Calculated properties

Mn-Ni-Al compound MnNiAl12 (space group Amm2) by r2SCAN => principal component of the electric field gradient at the manganese site -1.79 ×10²¹ V/m², EFG asymmetry parameter η at the Mn site 0.36, absolute value of the nuclear quadrupole coupling constant of manganese 14.3 MHz, highest NQR transition frequency for Mn 4.18 MHz, principal component of the electric field gradient at the nickel site 0.66 ×10²¹ V/m², EFG asymmetry parameter η at the Ni site 0.85
CuPdP2O7 (space group C2/c) by r2SCAN+U => principal component of the electric field gradient at the copper site -14.2 ×10²¹ V/m², EFG asymmetry parameter η at the Cu site 0.09, absolute value of the nuclear quadrupole coupling constant of copper 75.5 MHz, highest NQR transition frequency for Cu 37.8 MHz, principal component of the electric field gradient at the phosphorus site 5.25 ×10²¹ V/m², EFG asymmetry parameter η at the P site 0.62
UI3Cl (space group C2/m) by r2SCAN+rVV10 => electron m* at 24° relative to [10−1] 1.6 m0, m_e* along b 2.5 m0, electron m* at 6° relative to [101] 16 m0
C12H24S4 (space group P2_1) by r2SCAN+rVV10 => electron effective mass m* 8.10 m0
Ba4WN4I2 (space group P2_1) by r2SCAN+rVV10 => volume 27.9 A^3/atom
Hf-Co-Ag compound Hf2Co2Ag (space group P4/mbm) by r2SCAN => D(E_F) with spin-orbit interaction 0.67 per eV per atom
L12 ScGa3 by r2SCAN => closest Sc–Ga contact distance 2.88 Å
europium nickel germanide (EuNiGe2) (space group Cmcm), europium-151 Mössbauer spectra by r2SCAN => Eu IS vs. EuF3 -8.3 mm/s, nuclear quadrupole coupling constant of europium 6.20 mm/s, principal component of the electric field gradient at the europium site 4.93 ×10²¹ V/m², EFG asymmetry parameter η at the Eu site 0.32